Computed values

Task: estimate the MACE-MPA-0 (machine-learned potential) result for Ba2 Ca1 Hf3 O9 (P4/mmm).
Answer: lowest ω_opt(Γ) (< 0 if imaginary) -131.0 1/cm

Q: What does r2SCAN give for Cd1 S1 Se1 Sn1 (R3m)?
A: The lowest ω_opt(Γ) (< 0 if imaginary) is 51.07 1/cm.

Measurements on unstrained In2O3 (Ia-3) find an electronic permittivity of 4.08 (single crystal). Measurements on unstrained In2O3 (cubic, Ia-3) find a refractive index of 2.093 (at 589 nm).
Task: estimate the r2SCAN+D3(BJ) result for corundum-type In2O3 (applied [1-100]–[0001] shear of +3%).
Answer: lowest ω_opt(Γ) (< 0 if imaginary) 127.9 1/cm, mean high-frequency relative permittivity 4.447 and mean long-wavelength refractive index 2.109

Q: What does PBE give for ordered Si0.5Sn0.5 (Fm-3m) (-1.5% equibiaxial strain in (001))?
A: The lowest ω_opt(Γ) (< 0 if imaginary) is 169.4 1/cm.

Q: What does PBE give for Au1 Na3 O1 (Pm-3m) (remark: doubtful)?
A: The lowest ω_opt(Γ) (< 0 if imaginary) is 103.3 1/cm.

Q: What does PBE+D3(BJ) give for ZB GaAs (-4.5% strain applied along the [111] axis)?
A: The lowest ω_opt(Γ) (< 0 if imaginary) is 271.9 1/cm.

Q: What does PET-OMat-S (machine-learned potential) give for ordered Mg0.5Zn0.5O (P3m1) (+1% equibiaxial strain in (0001))?
A: The lowest ω_opt(Γ) (< 0 if imaginary) is 135.3 1/cm.

Task: estimate the PBE result for Au1 Pt1 (P-6m2).
Answer: lowest ω_opt(Γ) (< 0 if imaginary) 33.54 1/cm

Q: What does MACE-MPA-0 (machine-learned potential) give for Ag3 Pd3 Sn2 (P-6m2)?
A: The lowest ω_opt(Γ) (< 0 if imaginary) is 32.38 1/cm.

Q: What does PBEsol give for As1 Cu2 F1 (P-4m2)?
A: The lowest ω_opt(Γ) (< 0 if imaginary) is 40.74 1/cm.

Q: What does MS2 give for an ultrathin sheet of Hf1 S2 (strained +3% along both in-plane axes)?
A: The lowest ω_opt(Γ) (< 0 if imaginary) is 132.5 1/cm.

Q: What does PBE give for L10 PtZn (P4/mmm) (pressure: 6 GPa)?
A: The lowest ω_opt(Γ) (< 0 if imaginary) is 161.2 1/cm.

Q: What does CHGNet 0.3.0 (machine-learned potential) give for Mg1 O6 Pb2 Te1 (Fm-3m) (+1% equibiaxial strain in (001), other strain components zero)?
A: The lowest ω_opt(Γ) (< 0 if imaginary) is -156.8 1/cm.

Q: What does LDA give for Al1 Co2 Mo1 (Fm-3m)?
A: The lowest ω_opt(Γ) (< 0 if imaginary) is 165.8 1/cm.

Q: What does PBE give for As1 Mg1 Na1 (P4/nmm) (-0.75% strain applied along the [001] axis)?
A: The lowest ω_opt(Γ) (< 0 if imaginary) is 81.08 1/cm.

Q: What does PET-MAD-S 1.6 (machine-learned potential) give for Br3 Cs2 Na1 (P-3m1)?
A: The lowest ω_opt(Γ) (< 0 if imaginary) is 38.99 1/cm.

Q: What does Buckingham (force field) give for anatase TiO2 (+2% strain along the [110] axis, no transverse cell relaxation)?
A: The lowest ω_opt(Γ) (< 0 if imaginary) is 218.9 1/cm.

Q: What does PET-OMat-S (machine-learned potential) give for cubic SrTiO3 (Pm-3m) (+1% uniaxial strain along [001])?
A: The lowest ω_opt(Γ) (< 0 if imaginary) is -178.5 1/cm.

Q: What does PET-OMat-S (machine-learned potential) give for 4H-Si (P6_3/mmc)?
A: The lowest ω_opt(Γ) (< 0 if imaginary) is 97.99 1/cm.

Task: estimate the MACE-MPA-0 (machine-learned potential) result for Al1 O6 Y3 (Cm).
Answer: lowest ω_opt(Γ) (< 0 if imaginary) 94.23 1/cm

Task: estimate the MACE-MPA-0 (machine-learned potential) result for Mg1 O8 Si1 Ta2 (P2).
Answer: lowest ω_opt(Γ) (< 0 if imaginary) 113.1 1/cm

Q: What does PET-OMat-S (machine-learned potential) give for CdZn3SO3 (Pm) (+0.75% biaxial strain in the (001) plane)?
A: The lowest ω_opt(Γ) (< 0 if imaginary) is 40.09 1/cm.

Q: What does PBE+D3 give for ordered Sn0.5Ge0.25Si0.25 (P-4m2) (-0.5% equibiaxial strain in (001))?
A: The lowest ω_opt(Γ) (< 0 if imaginary) is 55.69 1/cm.

Task: estimate the PET-OMat-S (machine-learned potential) result for B1 Ga1 P2 (P3m1).
Answer: lowest ω_opt(Γ) (< 0 if imaginary) 125.3 1/cm